Calculated properties

* 180° wall with an (010) wall plane in the polar o-phase (Pca2_1) of HfO2, tetragonal displacement pattern conserved, polar layers translated by 1/2 unit cell, (εa, εb) = (0%, -3%) perpendicular to P: r2SCAN+rVV10 lav(Hf), domain interior 2.131 Å, d_mean(Hf) at the domain wall 2.167 Å, mean hafnium bond length at the transition state of the moving domain wall 2.117 Å
* 180° wall with an (010) wall plane in the polar o-phase (Pca2_1) of Hf0.5Zr0.5O2, with the tetragonal pattern reversed and the polar layers in register, which is locally Pbca, cations ordered in planes that alternate along c, at +1% biaxial strain across the polar axis: r2SCAN+rVV10 lav(Hf), domain interior 2.154 Å, lav(Zr), domain interior 2.169 Å, d_mean(Hf) at the domain wall 2.151 Å, d_mean(Zr) at the domain wall 2.167 Å, mean hafnium bond length at the transition state of the moving domain wall 2.143 Å, mean zirconium bond length at the transition state of the moving domain wall 2.158 Å